Q: What does strained cells' stresses (r2SCAN) give for Cu2MgSiSe4 [Pmn21]?
A: The longitudinal modulus, as AMSET was given it is 99 GPa.

Task: estimate the strained cells' stresses (r2SCAN) result for galenobismutite (PbBi2S4).
Answer: longitudinal modulus, as AMSET was given it 60 GPa

Q: What does strained cells' stresses (r2SCAN+rVV10) give for orthorhombic K2PtO2 [Immm, No. 71]?
A: The longitudinal modulus, as AMSET was given it is 93 GPa.

Task: estimate the strained cells' stresses (r2SCAN) result for stannite Cu2ZnGeS4 [I-42m, No. 121] (temperature: 300, bands: hse06, carriers: electrons, doping: 19).
Answer: longitudinal modulus, as AMSET was given it 133 GPa

Q: What does strained cells' stresses (r2SCAN+rVV10) give for Mg4Te3Se [P-43m] (temperature: 300, bands: hse06, carriers: electrons, doping: 19)?
A: The longitudinal modulus, as AMSET was given it is 60 GPa.

Q: What does strained cells' stresses (r2SCAN) give for Ba3Sb2P [P-62m]?
A: The longitudinal modulus, as AMSET was given it is 54 GPa.

Q: What does strained cells' stresses (r2SCAN+rVV10) give for Bi2OSe2 [P4/nmm] (temperature: 900, bands: hse06, carriers: holes, doping: 19)?
A: The longitudinal modulus, as AMSET was given it is 98 GPa.

Q: What does strained cells' stresses (r2SCAN+rVV10) give for trigonal MgSb4Se7 [P-3m1, No. 164] (temperature: 900, bands: hse06, carriers: holes, doping: 19)?
A: The longitudinal modulus, as AMSET was given it is 69 GPa.

Task: estimate the strained cells' stresses (r2SCAN+rVV10) result for chalcopyrite CdSiAs2.
Answer: longitudinal modulus, as AMSET was given it 117 GPa

Q: What does strained cells' stresses (r2SCAN+rVV10) give for BeSnSb2 [I-42d] (temperature: 900, bands: hse06, carriers: holes, doping: 19)?
A: The longitudinal modulus, as AMSET was given it is 100 GPa.

Q: What does strained cells' stresses (r2SCAN) give for orthorhombic Y2TeS2 [Immm, No. 71]?
A: The longitudinal modulus, as AMSET was given it is 84 GPa.

Task: estimate the strained cells' stresses (r2SCAN) result for tetragonal Ba3Sc2O6 [I4/mmm, No. 139].
Answer: longitudinal modulus, as AMSET was given it 167 GPa

Task: estimate the strained cells' stresses (r2SCAN) result for orthorhombic Na2SiO3 [Cmc21, No. 36].
Answer: longitudinal modulus, as AMSET was given it 122 GPa

Task: estimate the strained cells' stresses (r2SCAN) result for ScVO2(SO3)2 [P21/c].
Answer: longitudinal modulus, as AMSET was given it 84 GPa

Task: estimate the strained cells' stresses (r2SCAN) result for monoclinic Cu2In2SiS6 [C2, No. 5] (temperature: 600, bands: hse06, carriers: holes, doping: 19).
Answer: longitudinal modulus, as AMSET was given it 92 GPa

Q: What does strained cells' stresses (r2SCAN+rVV10) give for tetragonal Mg3HgTe4 [I-42m, No. 121] (temperature: 600, bands: hse06, carriers: electrons, doping: 19)?
A: The longitudinal modulus, as AMSET was given it is 57 GPa.